Q: What does MS0 give for Ni3Y2 [#64] (remark: doubtful: it includes the strain energy of another functional's geometry)?
A: The formation energy is -0.4 eV per atom.

Q: What does PBEsol give for Hf2ZrNi4As4 [I-42m]?
A: The formation energy is -0.7 eV per atom.

Q: What does PET-OMat-S (machine-learned potential) give for Fe4Mn3 [#139]?
A: The formation energy is 0.1 eV per atom.

Task: estimate the PET-MAD-S 1.6 (machine-learned potential) result for Pd4Ti2ZrSb4 [#121].
Answer: formation energy -0.7 eV per atom

Task: estimate the PBEsol result for Mg2AlSbO6 [#146].
Answer: formation energy -2.5 eV per atom

Q: What does OFR2 give for Ge3Si2C [#119] (remark: doubtful: it includes the strain energy of another functional's geometry)?
A: The formation energy is 0.4 eV per atom.

Q: What does PET-OMat-S (machine-learned potential) give for ZnAu4 [#166]?
A: The formation energy is -0.1 eV per atom.

Q: What does PBEsol give for ScGa2In3N6 [#25]?
A: The formation energy is -0.5 eV per atom.

Q: What does GAM give for Ni3C (trinickel carbide) [#182] (remark: doubtful: it includes the strain energy of another functional's geometry)?
A: The formation energy is 0.3 eV per atom.
Experiment gives Ni3C (R-3c) a formation enthalpy of 9.2 kcal/mol (298 K).

Task: estimate the r2SCAN+SOC result for BiSnAg [#166] (remark: doubtful: it includes the strain energy of another functional's geometry).
Answer: formation energy 0.1 eV per atom

Q: What does TM give for Sn4CdSe5 [#87] (remark: doubtful: it includes the strain energy of another functional's geometry)?
A: The formation energy is -0.5 eV per atom.

Task: estimate the AM05 result for sulvanite Cu3VS4 [P-43m].
Answer: formation energy -0.6 eV per atom

Q: What does r2SCAN+D3(BJ) give for Sb3SeS2 [#1] (remark: doubtful: it includes the strain energy of another functional's geometry)?
A: The formation energy is -0.2 eV per atom.

Task: estimate the PET-OMat-S (machine-learned potential) result for Sn4Pb4Se5STe2 [#42].
Answer: formation energy -0.5 eV per atom

Q: What does HSE06 give for CuAgCs2O4 [#38]?
A: The formation energy is -0.7 eV per atom.

Task: estimate the r2SCAN result for Sn2BaTe3 [#2] (remark: doubtful: it includes the strain energy of another functional's geometry).
Answer: formation energy -0.8 eV per atom

Q: What does OFR2 give for Mo2Nb [#164] (remark: doubtful: it includes the strain energy of another functional's geometry)?
A: The formation energy is -0.1 eV per atom.

Task: estimate the HSE06 result for BiPbK [#186] (remark: doubtful: it includes the strain energy of another functional's geometry).
Answer: formation energy -0.3 eV per atom

Q: What does r2SCAN give for Lu2TlF7 [Cmmm]?
A: The formation energy is -3.9 eV per atom.

Task: estimate the PBEsol result for In2ZnNiRh4 [#123].
Answer: formation energy -0.3 eV per atom

Q: What does rev-vdW-DF2 give for a sheet of ScGeBiTe4 [#160] (1 monolayer)?
A: The formation energy is -0.5 eV per atom.

Task: estimate the HSE06 result for Al3In2P3As2 [#44].
Answer: formation energy -0.5 eV per atom

Q: What does SevenNet-0 (machine-learned potential) give for Ba2AuCu [R3m]?
A: The formation energy is -0.4 eV per atom.

Task: estimate the BEEF-vdW result for AlCu2Hf [#194] (remark: doubtful: it includes the strain energy of another functional's geometry).
Answer: formation energy -0.3 eV per atom